According to rev-vdW-DF2, adsorbed CoCl2 on Si-terminated CoSi2(111) carrying 5.4 pre-adsorbed Co per nm² (1.12 nm² of surface per periodic cell) has a net adsorbate charge (Bader partitioning of the electron density) of -0.52 e, a work function change upon adsorption, ΔΦ of 0.55 eV and a highest harmonic vibrational frequency of the adsorbate of 290 cm-1.